Calculated properties

Task: estimate the G0W0@ωB97X-D3(BJ)//ωB97X-D3(BJ) result for gaseous CCl3Br (name: bromotrichloromethane).
Answer: vertical ionization energy from occupied level 1 (counted from the HOMO, degenerate levels as one) 11.1 eV, vertical ionization energy from occupied level 2 (counted from the HOMO, degenerate levels as one) 11.7 eV, vertical ionization energy from occupied level 3 (counted from the HOMO, degenerate levels as one) 12.1 eV, vertical ionization energy from occupied level 4 (counted from the HOMO, degenerate levels as one) 12.4 eV, vertical ionization energy from occupied level 5 (counted from the HOMO, degenerate levels as one) 13.3 eV and vertical ionization energy from occupied level 6 (counted from the HOMO, degenerate levels as one) 16.3 eV

Task: estimate the r2SCAN meta-GGA result for Mg and Ti co-doped wurtzite AlN (8.33% and 8.33% of cation sites, respectively) (ε = +1% (biaxial), (0001) film, Al$_{40}$Mg$_{4}$Ti$_{4}$N$_{48}$ SQS supercell, collective wurtzite-to-wurtzite inversion via the layered-hexagonal geometry) (remark: the same calculation in r2SCAN+rVV10 missed its lab check; real films switch at far lower fields).
Answer: E$_{c}$,int from the path's maximum slope, forward direction 26.2 MV/cm and backward intrinsic coercive field (maximum-slope estimate from the switching path) 25.0 MV/cm